{"compound": "a-InGaZnO4", "system": "In atom (bonded to 4 O and 1 H; to 5 O without the defect; 2.04 Å from the defect) at an O vacancy holding one H (charge +1; as H on metal; the missing O was bonded to 1 In and 3 Zn; nearest metals Zn at 1.9 Å, Zn at 2.0 Å, In at 2.0 Å, Zn at 2.8 Å and Zn at 3.3 Å)", "method": "HSE06 on r²SCAN geometries", "remark": "such values missed their lab check, which had only other elements; a learned potential made the glass; includes a lasting rearrangement of the glass", "¹¹⁵In quadrupole coupling C_Q (eQV_zz/h) [MHz]": 231}